We ran vdW-DF2 on GeH4 on p(2×2)-O/Ir(111), 0.25 ML O in fcc hollows (coverage 0.98 per nm², reacted: split into GeH2 (on Ir) and 2 × H (on Ir), 2 Ge-H bonds opened) (remark: not checked against measurements; other products may be lower) and found that its reactive adsorption energy from the gas (negative if exothermic) is -1.39 eV.

We ran r²SCAN+rVV10 on SOCl2 on bare CoSi2(111) terminated by a Si-Co-Si trilayer (coverage 0.91 per nm², reacted: split into SO (on Co and Si) and 2 × Cl (on Co and Si), 2 S-Cl bonds opened) (remark: not checked against measurements; other products may be lower) and found that its reactive adsorption energy from the gas (negative if exothermic) is -5.22 eV.